Calculated properties

## adsorbed CH3CH(CH3)NH → adsorbed CH3CH(CH3)N + adsorbed H on θ-CuAl2(101) with Al/Cu termination
rev-vdW-DF2 results
d(N–H) at the transition state for the bond being cleaved: 1.53 Å
TS imaginary mode frequency with a frozen slab (absolute value): 1224 1/cm
net adsorbate charge at the transition state from Bader analysis: -1.28 e
ΔE_ZPE‡ for the forward reaction: -0.22 eV

## amorphous oxide with a metal composition of In:Ga:Zn = 1:3:6, O atom (bonded to 1 Ga and 2 Zn; 2.94 Å from the defect) at an O vacancy (charge 0; the missing O was bonded to 2 Ga and 1 Zn; nearest metals Ga at 1.0 Å, Ga at 2.0 Å, Zn at 2.4 Å, Zn at 3.1 Å and Zn at 3.6 Å)
LAK on r2SCAN geometries results
remark: such values missed their lab check; a learned potential made the glass
¹⁷O quadrupole coupling constant (C_Q): 4.38 MHz

## α-cristobalite SiO2(101) with a single-silanol density of 4.9 nm⁻², band of the Hf-O stretch of OH bonded to Hf (mixed with the bend of OH bonded to Hf; the 2nd highest in wavenumber of 3 such; one mode per cell) at the reacting site before the step Hf-O-H* + InMe3 → Hf-O-InMe2* + CH4 (earlier: HfCl4 binds at O-H and loses Cl as HCl, then H2O replaces the grafted group's Cl with OH, releasing HCl (three times)), lateral cell size 1.6 nm²
r2SCAN+rVV10 results
remark: less sure, as it couples to atoms that were held
contribution of the assigned motion to the band: 52 %

## iridium (Ir) (space group No. 225), surface step with line direction [001] on the (110) plane, vicinal model: unreconstructed (210), single-height steps, terrace width = 4.1 Å
LDA on rescaled PBEsol geometries results
remark: the same calculation in r2SCAN+rVV10 missed its lab check
step energy per repeat unit along the edge: 391 meV
formation energy per unit length of step edge: 102.3 meV/Å